DFT results

PBEsol predicts that Si: silicon with 1 B and 2 Sb added, and 2 Si removed, structure b77e7e has an energy relative to the starting structure of -0.09 eV.